First-principles data

Task: estimate the RPBE//r2SCAN+rVV10 result for the reaction N-H* + ZrCl4 → N-ZrCl3* + HCl (first ligand exchange) on α-cristobalite SiO₂(101) with NH₂ at an areal density of 4.9 × 10¹⁴ cm⁻² (simulation box cross-sectional area: 1.63 nm2) (remark: not checked against measurements; the surface is metastable, as it has a lower form).
Answer: reactant Ead (negative for exothermic adsorption) -0.04 eV, E_rxn (non-interacting reactants to non-interacting products) 0.77 eV, net energy change for adsorption plus surface reaction, starting from separated reactants and excluding product desorption 0.92 eV and volatile by-product desorption energy -0.15 eV

Q: What does RPBE//r2SCAN+rVV10 give for the reaction Ge-H* + SiMe3(NMe2) → Ge-NMe2* + SiHMe3 (ligand's swap with surface hydrogen) on Ge(100)-(2×1), with one H on each dimer atom (1.28 nm² cell) (remark: not checked against measurements)?
A: The pre-reaction adsorption energy, negative when bound is 0.31 eV, the reaction energy with both reactants and products at infinite separation is 0.54 eV, the E_rxn with the gaseous product still adsorbed, relative to the separated reactants is 0.86 eV and the energy of desorption of the gaseous product is -0.32 eV.

Task: estimate the RPBE//r2SCAN+rVV10 result for the reaction Si-H* + AlMe3 → Si-AlMe2* + CH4 (ligand exchange on a hydrogen-ended surface) on Si(111), with one H on each top Si atom (1.15 nm² cell) (remark: not checked against measurements).
Answer: reactant Ead (negative for exothermic adsorption) 0.15 eV, E_rxn (non-interacting reactants to non-interacting products) -0.39 eV, net energy change for adsorption plus surface reaction, starting from separated reactants and excluding product desorption -0.22 eV and volatile by-product desorption energy -0.17 eV

Task: estimate the rev-vdW-DF2//r2SCAN+rVV10 result for the reaction SiHCl(g) + H* → SiH2Cl* (insertion in a surface bond) at a surface Ge atom next to Ge on Si(001)-2x1:H (slab model with a 2.36 nm² lateral cell) (remark: not checked against measurements).
Answer: pre-reaction adsorption energy, negative when bound -0.87 eV and energy of reaction, from isolated reactants to product -2.39 eV

Task: estimate the ωB97M-V//r2SCAN+rVV10 with a CCSD(T) cluster correction result for the etch step (*N)2(*NH)Si(NH2) + HF(g) → (*N)2SiF(NH2)···*NH2 (HF adding across the Si-N back bond (to *NH), with a neighbouring group of the surface as the proton's relay) on β-Si₃N₄(0001) with 6.0 × 10^14 cm⁻² NH₂ and 6.0 × 10^14 cm⁻² NH (periodic surface cell, 1.50 nm² in area) (remark: not checked against measurements).
Answer: binding energy of the reactant on the surface before reaction (negative if bound) -0.64 eV and reaction energy referenced to the separated reactants 0.41 eV

Task: estimate the rev-vdW-DF2//r2SCAN+rVV10 result for the reaction NH2(g) + H* → NH3(g) (abstraction by a radical) at a surface C atom at a step's edge on stepped H-terminated 4H-SiC(0001) surface with bilayer-high steps (slab model with a 2.62 nm² lateral cell) (remark: not checked against measurements).
Answer: pre-reaction adsorption energy, negative when bound -0.21 eV, reaction energy with both reactants and products at infinite separation -0.50 eV, E_rxn with the gaseous product still adsorbed, relative to the separated reactants -0.73 eV and energy of desorption of the gaseous product 0.24 eV